Computed values

| Crystal | Space group | System | Method | Result |
|---|---|---|---|---|
| VMnAl | I4mm | - | GGA-PBEsol | average volume per atom 12.5 Å³/atom |
| YZnSn2 | P4/nmm | - | r²SCAN | a 4.336 Å; unit-cell edge length c 9.893 Å; crystal density 6.995 g/cc; average nearest-neighbor distance 2.947 Å; shortest center-to-vertex distance in the Sn coordination polyhedron 2.787 Å; longest Sn bond length in the first coordination shell 3.295 Å |
| NiPtAl2 | P4/mmm, #123 | - | optPBE-vdW | average volume per atom 13.7 Å³/atom |
| ordered KNa0.5Li0.5ZnO2 | Cm, #8 | in the unit cell of Rb2NaLiZn2O4 | GGA-PBEsol | static εr 15.5 |
| YPt2B2C | I4/mmm, #139 | - | HSE12 | density of states N(E) averaged over approximately EF ± 0.2 eV 0.252 states/eV per atom |
| Ga2S2Te | Cc, #9 | uniaxial [100] strain of +1.5% | r²SCAN+SOC | strain-induced change in total energy 0.889 meV/atom; applied uniaxial stress (σ > 0 for tension) 0.711 GPa |
| SrZnOTe | P6_3mc, #186 | - | r²SCAN | a 4.184 Å; unit-cell edge length c 12.37 Å; crystal density 5.250 g/cc; average nearest-neighbor distance 2.230 Å; shortest center-to-vertex distance in the Sr coordination polyhedron 2.483 Å; longest Sr bond length in the first coordination shell 2.483 Å |
| In2Ga3Sb2As3 | Imm2 | - | GGA-PBEsol | heat of formation -0.16 eV per atom |